Simulation summary

DFT-r2SCAN gives Ba2ZnTeO6 (space group R-3m) an electron band mass of 0.38 m0.
SevenNet-l3i5 (machine-learned potential) gives Y3Sc3C2 (space group C2, monoclinic) a mean atomic volume of 22 Å3/atom.
DFT-PBEsol predicts that Zn3AsCl3 (space group Pm) has a hole conductivity effective mass (directional harmonic mean) of 0.291 m0, a G_Hill of 12.45 GPa, a Hill-averaged Young's modulus of 32.38 GPa, a Voigt-Reuss-Hill Poisson ratio ν_VRH of 0.300 and a longitudinal wave speed c_L in a polycrystal of 3.494 km s⁻¹.
ωB97X gives HfZrSi2C4 (space group P3m1, trigonal) ((0001) biaxial strain, ε = +3%) a calculated energy band gap of 6.3 eV.
rev-vdW-DF2 predicts that TiSnPtSe6 (space group P3m1, trigonal) (+1% [1-100] uniaxial strain) has a mean atomic volume of 23 Å3/atom.
DFT-r2SCAN gives TaPt2 (space group Fd-3m) a formation energy from the elements of -0.3 eV/atom.
DFT-r2SCAN gives CrMn2Al5 (space group I4/mmm) a total magnetic moment per atom of 1.1 Bohr magnetons per atom.
MACE-MPA-0 (machine-learned potential) predicts that Bi3O4Br (space group P4/mmm, tetragonal) has a lowest optical phonon frequency at Γ (imaginary shown as negative) of 48.09 1/cm.
DFT-r2SCAN gives PdCu2Sn4 (space group C2/m, monoclinic) a formation energy from the elements of -0.1 eV/atom.
SCAN0 predicts that BaOsGeO6 (space group P312, trigonal) has a calculated minimum vertical band gap of 2.681 eV.
DFT-PBEsol predicts that SnGeSeTe (space group R-3m, rhombohedral) (ordering with R-3m symmetry, 38% of pairs unlike) has a formation energy from the elements of -0.3 eV/atom.
OFR2 gives RbPtO6I (space group P-31m, trigonal) a density of states within about 0.4 eV of the Fermi energy of 0.471 states/eV per atom.